First-principles data

NbZr$_{2}$HfO in No. 123 was studied in DFT (r2SCAN), where its calculated band gap equals 0.00 eV.
Within DFT (r2SCAN), NiCo$_{4}$ in No. 71 is found to have a bulk modulus of 212 GPa.